First-principles data

We ran PET-OMAD-S (machine-learned potential) on ordered Ga₀.₄Al₀.₆P₀.₆Sb₀.₄ in Imm2 and found that its lowest ω_opt(Γ) (< 0 if imaginary) is 59.71 cm^-1, its orientation-averaged phonon thermal conductivity at 300 K is 19.13 W m-1 K-1 and its Tr(κ_L)/3 at 300 K with zero isotopic mass variance is 19.43 W m-1 K-1.
When SnZnS₂ in P3̄m1 is calculated with PET-MAD-S 1.6 (machine-learned potential), the bulk modulus K is 72 GPa.